{"formula": "orthorhombic LiAgCuBr₄", "sg": "Imma", "xc": "r²SCAN+rVV10", "nearest neighbours (Cu–Br) [Å]": 2.41, "nearest neighbours (Li–Br) [Å]": 2.61, "nearest neighbours (Ag–Br) [Å]": 2.64}
{"formula": "tetragonal NdPtSi", "sg": "I4₁md", "xc": "DFT-r2SCAN", "nearest neighbours (Pt–Si) [Å]": 2.41, "nearest neighbours (Nd–Pt) [Å]": 3.14}
{"formula": "Ta3Fe7NiPt", "sg": "P3m1", "xc": "DFT-r2SCAN", "nearest neighbours (Fe–Fe) [Å]": 2.36, "nearest neighbours (Fe–Ni) [Å]": 2.42, "nearest neighbours (Ta–Fe) [Å]": 2.77, "nearest neighbours (Fe–Pt) [Å]": 2.81, "nearest neighbours (Ta–Ni) [Å]": 2.81}
{"formula": "rhombohedral K₄La₃BiO₈", "sg": "R-3m", "xc": "DFT-r2SCAN", "nearest neighbours (La–O) [Å]": 2.44, "nearest neighbours (Bi–O) [Å]": 2.45, "nearest neighbours (K–O) [Å]": 2.84}
{"formula": "Na2MgSiO4", "sg": "Pna21", "xc": "DFT-r2SCAN", "nearest neighbours (Si–O) [Å]": 1.64, "nearest neighbours (Mg–O) [Å]": 1.93, "nearest neighbours (Na–O) [Å]": 2.25}
{"formula": "hexagonal YCo₃Zn₂", "sg": "P6/mmm", "xc": "DFT-r2SCAN", "nearest neighbours (Co–Zn) [Å]": 2.50, "nearest neighbours (Y–Zn) [Å]": 2.89}
{"formula": "tetragonal LiScCr₂O₈", "sg": "I-4m2", "xc": "DFT-r2SCAN", "nearest neighbours (Cr–O) [Å]": 1.63, "nearest neighbours (Sc–O) [Å]": 2.14, "nearest neighbours (Li–O) [Å]": 2.18}
{"formula": "hexagonal Ca₃BiN", "sg": "P6₃/mmc", "xc": "r²SCAN+rVV10", "nearest neighbours (Ca–N) [Å]": 2.34, "nearest neighbours (Ca–Bi) [Å]": 3.45}
{"formula": "tetragonal KPuTe₄", "sg": "P4/nbm", "xc": "r²SCAN+rVV10", "nearest neighbours (Te–Te) [Å]": 2.79, "nearest neighbours (Pu–Te) [Å]": 3.25, "nearest neighbours (K–Te) [Å]": 3.61}
{"formula": "rhombohedral CsAg₄Mn₃Cl₁₂", "sg": "R32", "xc": "r²SCAN+U+rVV10", "nearest neighbours (Mn–Cl) [Å]": 2.43, "nearest neighbours (Ag–Cl) [Å]": 2.46, "nearest neighbours (Cs–Cl) [Å]": 3.49}
{"formula": "Cu3Zn5", "sg": "P4/mmm", "xc": "DFT-r2SCAN", "nearest neighbours (Cu–Zn) [Å]": 2.53}
{"formula": "monoclinic CsRb₂Pa₃S₈", "sg": "Cm", "xc": "r²SCAN+rVV10", "nearest neighbours (Pa–S) [Å]": 2.65, "nearest neighbours (Rb–S) [Å]": 3.15, "nearest neighbours (Cs–S) [Å]": 3.26}
{"formula": "orthorhombic Ho₅Pt₄", "sg": "Pnma", "xc": "DFT-r2SCAN", "nearest neighbours (Pt–Pt) [Å]": 2.77, "nearest neighbours (Ho–Pt) [Å]": 2.79}
{"formula": "orthorhombic Mg₃MnPt₄", "sg": "Pmma", "xc": "DFT-r2SCAN", "nearest neighbours (Mg–Pt) [Å]": 2.70, "nearest neighbours (Mn–Pt) [Å]": 2.71}
{"formula": "monoclinic Sc₈RhCu₂", "sg": "C2/m", "xc": "DFT-r2SCAN", "nearest neighbours (Sc–Cu) [Å]": 2.55, "nearest neighbours (Sc–Rh) [Å]": 2.71}
{"formula": "orthorhombic CoRh₄Ga₃", "sg": "Pmmm", "xc": "DFT-r2SCAN", "nearest neighbours (Rh–Ga) [Å]": 2.53, "nearest neighbours (Co–Rh) [Å]": 2.58}